Computed values

LAK on r2SCAN geometries predicts that an H atom (neighbours Zn at 2.21 Å (which has 4 O); nearest O at 2.52 and 2.57 Å; H at 0.767 Å) at an O vacancy holding two H (charge +1; as H2; the missing O was bonded to 1 In, 1 Ga and 1 Zn; nearest metals In at 2.1 Å, Zn at 2.4 Å, Zn at 2.9 Å, Ga at 3.0 Å and Ga at 3.2 Å) in amorphous InGaZnO4 (cooled at 3 K/ps) (remark: a learned potential made the glass; it may ionize in a larger cell; this form is never the stable one in HSE06) has a net s spin on the atom (in its PAW sphere) of 0.031 electrons.